{"formula": "triclinic C4H8AsOPS2", "sg": "P-1", "xc": "r²SCAN+rVV10", "Vzz at the O nucleus [×10²¹ V/m²]": 8.69, "quadrupole asymmetry parameter for oxygen": 0.26, "unsigned quadrupole coupling constant (QCC) of O [MHz]": 5.38, "highest NQR transition frequency for O [MHz]": 1.59}
{"formula": "monoclinic CaIn4Bi2", "sg": "P21/c", "xc": "r²SCAN+rVV10", "Vzz at the Ca nucleus [×10²¹ V/m²]": 1.72, "quadrupole asymmetry parameter for calcium": 0.95, "unsigned quadrupole coupling constant (QCC) of Ca [MHz]": 1.70, "highest NQR transition frequency for Ca [MHz]": 0.328, "Vzz at the Bi nucleus [×10²¹ V/m²]": -51.0, "quadrupole asymmetry parameter for bismuth": 0.50}
{"formula": "tetragonal YRh4In6", "sg": "I-42m", "xc": "r2SCAN", "Vzz at the Y nucleus [×10²¹ V/m²]": 7.19, "quadrupole asymmetry parameter for yttrium": 0.00, "Vzz at the Rh nucleus [×10²¹ V/m²]": 6.92, "quadrupole asymmetry parameter for rhodium": 0.14}
{"formula": "triclinic C14H17N5O", "sg": "P-1", "xc": "r²SCAN+rVV10", "Vzz at the O nucleus [×10²¹ V/m²]": 19.2, "quadrupole asymmetry parameter for oxygen": 0.25, "unsigned quadrupole coupling constant (QCC) of O [MHz]": 11.9, "highest NQR transition frequency for O [MHz]": 3.52}
{"formula": "trigonal FeTiRuO6", "sg": "P-31c", "xc": "r²SCAN+U", "Vzz at the Fe nucleus [×10²¹ V/m²]": -0.169, "quadrupole asymmetry parameter for iron": 0.00, "Vzz at the Ti nucleus [×10²¹ V/m²]": 0.71, "quadrupole asymmetry parameter for titanium": 0.00, "unsigned quadrupole coupling constant (QCC) of Ti [MHz]": 4.24, "highest NQR transition frequency for Ti [MHz]": 0.908}
{"formula": "rhombohedral Rb2RhTe3O12", "sg": "R-3m", "xc": "r2SCAN", "Vzz at the Te nucleus [×10²¹ V/m²]": -19.9, "quadrupole asymmetry parameter for tellurium": 0.11}
{"formula": "tetragonal Ba4PbSe5", "sg": "I4", "xc": "r²SCAN+rVV10", "Vzz at the Ba nucleus [×10²¹ V/m²]": -1.68, "quadrupole asymmetry parameter for barium": 0.76, "unsigned quadrupole coupling constant (QCC) of Ba [MHz]": 9.61, "highest NQR transition frequency for Ba [MHz]": 5.25, "Vzz at the Pb nucleus [×10²¹ V/m²]": -13.7, "quadrupole asymmetry parameter for lead": 0.00}
{"formula": "orthorhombic Ag2HgGeO4", "sg": "Fmm2", "xc": "r2SCAN", "Vzz at the Ag nucleus [×10²¹ V/m²]": 6.96, "quadrupole asymmetry parameter for silver": 0.93, "Vzz at the Ge nucleus [×10²¹ V/m²]": 3.71, "quadrupole asymmetry parameter for germanium": 0.97, "unsigned quadrupole coupling constant (QCC) of Ge [MHz]": 17.6, "highest NQR transition frequency for Ge [MHz]": 2.69}
{"formula": "monoclinic Nb2NiSe2S4", "sg": "C2/m", "xc": "r²SCAN+rVV10", "Vzz at the Ni nucleus [×10²¹ V/m²]": -8.45, "quadrupole asymmetry parameter for nickel": 0.24, "unsigned quadrupole coupling constant (QCC) of Ni [MHz]": 33.1, "highest NQR transition frequency for Ni [MHz]": 16.7, "Vzz at the Nb nucleus [×10²¹ V/m²]": 4.11, "quadrupole asymmetry parameter for niobium": 0.93}
{"formula": "triclinic K2LiV5O14·5H2O", "sg": "P-1", "xc": "r2SCAN", "Vzz at the Li nucleus [×10²¹ V/m²]": -0.052, "quadrupole asymmetry parameter for lithium": 0.83, "unsigned quadrupole coupling constant (QCC) of Li [MHz]": 0.051, "highest NQR transition frequency for Li [MHz]": 0.028}
{"formula": "NiCuSb4", "sg": "P21/c", "xc": "r2SCAN", "Vzz at the Ni nucleus [×10²¹ V/m²]": -2.25, "quadrupole asymmetry parameter for nickel": 0.12, "unsigned quadrupole coupling constant (QCC) of Ni [MHz]": 8.83, "highest NQR transition frequency for Ni [MHz]": 4.43, "Vzz at the Cu nucleus [×10²¹ V/m²]": -1.07, "quadrupole asymmetry parameter for copper": 0.03}
{"formula": "orthorhombic Rb(H2SeO3)(HSeO3)", "sg": "P212121", "xc": "r2SCAN", "Vzz at the Rb nucleus [×10²¹ V/m²]": 1.86, "quadrupole asymmetry parameter for rubidium": 0.71, "unsigned quadrupole coupling constant (QCC) of Rb [MHz]": 6.00, "highest NQR transition frequency for Rb [MHz]": 3.24}
{"formula": "tetragonal Nb5Ir4Zn", "sg": "P4/mmm", "xc": "r2SCAN", "Vzz at the Zn nucleus [×10²¹ V/m²]": -2.76, "quadrupole asymmetry parameter for zinc": 0.00, "unsigned quadrupole coupling constant (QCC) of Zn [MHz]": 8.14, "highest NQR transition frequency for Zn [MHz]": 2.44}
{"formula": "monoclinic La3RhPt", "sg": "P21/m", "xc": "r2SCAN", "Vzz at the Rh nucleus [×10²¹ V/m²]": 5.61, "quadrupole asymmetry parameter for rhodium": 0.36}
{"formula": "tetragonal Fe2Rh5Cu", "sg": "I4/mmm", "xc": "r2SCAN", "Vzz at the Fe nucleus [×10²¹ V/m²]": 2.79, "quadrupole asymmetry parameter for iron": 0.00, "Vzz at the Cu nucleus [×10²¹ V/m²]": 0.11, "quadrupole asymmetry parameter for copper": 0.00, "unsigned quadrupole coupling constant (QCC) of Cu [MHz]": 0.603, "highest NQR transition frequency for Cu [MHz]": 0.301}
{"formula": "orthorhombic Li2AgCl3", "sg": "Fdd2", "xc": "r2SCAN", "Vzz at the Ag nucleus [×10²¹ V/m²]": 1.57, "quadrupole asymmetry parameter for silver": 0.15}